{"formula": "S1 Sr3 Te2", "sg": "P-3m1", "case": "on the lattice of Ba3STe2", "xc": "ωB97X", "calculated Eg [eV]": 6.98}
{"formula": "Mg1 Mo1 Zn2", "sg": "P4/mmm", "xc": "HSE12s", "calculated Eg [eV]": 0.00}
{"formula": "tungsten diarsenide", "sg": "C2/m", "case": "+1% uniaxial strain along [010]", "xc": "MS2", "calculated Eg [eV]": 0.00}
{"formula": "Ti3S4Te2", "sg": "P3m1", "xc": "HSE06+D3(BJ)", "calculated Eg [eV]": 0.00}
{"formula": "Cu2TiSe3", "sg": "C2/m", "xc": "DFT (PBEsol)", "remark": "doubtful: the gap is so narrow that the bands may be crossed or inverted", "calculated Eg [eV]": 0.08}
{"formula": "Au2 Cd1 Sn1 Te4", "sg": "I-42m", "xc": "DFT (PBEsol)", "calculated Eg [eV]": 0.00}
{"formula": "Mg2Cd3S3Te2", "sg": "R3m", "case": "-1.6% uniaxial strain along [11-20]", "xc": "r2SCAN meta-GGA", "calculated Eg [eV]": 0.54}
{"formula": "Ga1 N3 Sc2", "sg": "Pmmm", "xc": "DFT-LDA", "calculated Eg [eV]": 0.48}